Within r²SCAN, Lu replacing Y (LuY) in tetragonal YFe2Ga2C in P4/mmm (1 out of 4) is found to have a density of states N(E) averaged over approximately E_F ± 0.4 eV of 0.516 states/eV per atom.
The (110) surface of monoclinic Pb6S5 in C2/m (film 11.8 angstroms in thickness) was studied in HSE03, where its electron work function equals 3.10 eV.
Ga5NAs4 in Imm2 was studied in GGA-PBEsol, where its incompressibility equals 79 GPa.
A neutral Pt vacancy (8-fold site) in Y2HfPt3Si4 in P-4m2 (30-atom cell, from the pure elements) was studied in r²SCAN, where its defect formation enthalpy ΔH_f equals 3.45 eV.
Within GGA-PBEsol, Sb replacing P (SbP) (site 3 of 4) in rhombohedral In5Ga3P4As4 in R3m (1 out of 12) (remark: doubtful: it relaxed to a cell whose proportions differ from the given one's by over 8%) is found to have a substitution energy E_sub of 0.75 eV.
A neutral P-on-Co antisite defect (PCo) in monoclinic MnCoP6 in C2/m (32 atoms per supercell, pure elements as reference) was studied in r²SCAN, where its defect formation enthalpy ΔH_f equals 2.34 eV.
Within M11-L, Sb replacing W (SbW) in cubic Fr2WF6 in Fm-3m (1 out of 4) is found to have a density of states N(E) averaged over approximately E_F ± 0.4 eV of 0.460 states/eV per atom.
Within r2SCAN+D3(BJ), monoclinic Pt3TeSe2S3 in Cm is found to have a density of states N(E) averaged over approximately E_F ± 0.4 eV of 0.176 states/eV per atom and a ΔE_mix vs. Cm Pt3TeS5 and Cm Pt3TeSe5 of -1.783 meV per atom.
Within PET-OMat-S (machine-learned potential), a sheet of Hf2TaSe4Te2 in C2/m (1 layer) (remark: doubtful: it includes the strain energy of another functional's geometry) is found to have a formation energy from the elements of -0.97 eV/atom.
tetragonal In2SiS in P-4m2 was studied in DFT-LDA, where its volume equals 26.4 Å³/atom.
monoclinic CoNiInSb in P21 was studied in r²SCAN, where its volume equals 15.7 Å³/atom.
Y4PtCu3 in Pmm2 was studied in MACE-MPA-0 (machine-learned potential), where its formation energy from the elements equals -0.53 eV/atom.